{"compound": "unsupported 6-cation-layer (001) slab cleaved from ferroelectric o-HfO2 (Pca21)", "system": "polar axis: c, adsorbates: none, face labels: as-cut polarization", "method": "r2SCAN+rVV10", "remark": "not checked against measurements; the film left that phase as it relaxed, and what it became depends on the search", "interlayer separation Δz between cation planes 1 and 2 (plane 1 at the positive polar surface) [Å]": 2.634, "interlayer separation Δz between cation planes 2 and 3 (plane 1 at the positive polar surface) [Å]": 2.622, "interlayer separation Δz between cation planes 3 and 4 (plane 1 at the positive polar surface) [Å]": 2.615, "interlayer separation Δz between cation planes 4 and 5 (plane 1 at the positive polar surface) [Å]": 2.622, "interlayer separation Δz between cation planes 5 and 6 (plane 1 at the positive polar surface) [Å]": 2.634}
{"compound": "unsupported 6-cation-layer Hf0.5Zr0.5O2 (010) slab cleaved from the centrosymmetric orthorhombic Pbcn phase", "system": "indexed with a = 4.9 Å, b = 5.7 Å, c = 5.2 Å, alternating Hf/Zr layers, coverage of 1 H2O per 26 Å² surface cell on each side", "method": "r2SCAN+rVV10", "remark": "not checked against measurements; it may have no barrier to the lower form; sensitive to the arrangement of H; only metastable", "cation interlayer distance d_1,2, counted from the higher-vacuum-level face [Å]": 2.830, "cation interlayer distance d_2,3, counted from the higher-vacuum-level face [Å]": 2.846, "cation interlayer distance d_3,4, counted from the higher-vacuum-level face [Å]": 2.849, "cation interlayer distance d_4,5, counted from the higher-vacuum-level face [Å]": 2.856, "cation interlayer distance d_5,6, counted from the higher-vacuum-level face [Å]": 2.847}
{"compound": "a free-standing (111) film of 5 cation layers cut from monoclinic (P21/c) ZrO2", "system": "with 2 × (O replaced by 2 F) on each face per 49 Å² cell", "method": "r2SCAN+rVV10", "remark": "not checked against measurements", "distance between cation planes 1 and 2, counting inward from the surface (average of top and bottom faces) [Å]": 2.851, "distance between cation planes 2 and 3, counting inward from the surface (average of top and bottom faces) [Å]": 2.840}